crystal  system  functional  ΔE vs. the undeformed cell [meV atom⁻¹]  uniaxial stress (tension positive) [N/m]
MoS2  sheet, +1.5% uniaxial strain in its plane, at right angles to a shortest lattice vector  non-SCC DFTB+LJ (tight binding)  2.971  2.043